DFT results

| formula | space group | functional | E_mix (ref. Bi4Te3 and As4Te3, both R-3m) [meV atom⁻¹] |
|---|---|---|---|
| BiAs3Te3 | Cm | SG4 | 17.13 |
| Bi3As5Te6 | Pm | SG4 | 18.53 |